{"compound": "Ca4PBiBr2", "space_group": "P2/m, No. 10", "method": "r²SCAN+D3(BJ)-ATM", "formation energy [eV/atom]": -1.70}
{"compound": "Ta2W3Mo2", "space_group": "R-3m, No. 166", "method": "DFT (PBEsol)", "minimum optical phonon frequency ω_min at the Γ point (imaginary modes negative) [cm-1]": 140.0, "basal-plane ρe-ph at 300 K [uOhm cm]": 4.873, "c-axis electron-phonon resistivity at 300 K [uOhm cm]": 5.739, "dimensionless electron–phonon coupling λel-ph": 0.201, "mean free path le of conduction electrons at 300 K [nm]": 20.42}